First-principles data

When WMoF₆ (011̄2) [R3̄, #148] (top layer 2 F, then WMo, from the bulk band edges) is calculated with r2SCAN+U, the IP is 6.2 eV. When stannite-type Cu₂HgGeS₄ (001) (top layer half a layer of Cu, then 2 S, from the bulk band edges) is calculated with r²SCAN, the IP is 4.9 eV. When Cu₄TiTe₄ (101) [I4̄2m, #121] (top layer half a layer of Cu, then Te, from the bulk band edges) is calculated with r²SCAN, the IP is 4.8 eV. When MgNb₂S₄ (010) [Pnnm, #58] (top layer half a layer of Mg, then 2 S, from the bulk band edges) is calculated with HSE06, the IP is 2.4 eV. We ran HSE06 on the (001) surface of Ba2GeO4 [P21/c] (ending in Ba over O, from the bulk band edges) and found that its IP is 5.2 eV. When BaCaFe₄O₈ (0001) [P3̄1m, #162] (top layer half a layer of Ca, then 3 O, from the bulk band edges) is calculated with r2SCAN+U, the IP is 4.2 eV. When K₂HfF₆ (110) [Fm3̄m, #225] (top layer 2 F, then K₂HfF₂, from the bulk band edges) is calculated with r²SCAN, the IP is 9.3 eV. We ran r²SCAN on the (101) surface of Li2SnF6 [P42/mnm] (ending in F over Li, from the bulk band edges) and found that its IP is 9.6 eV.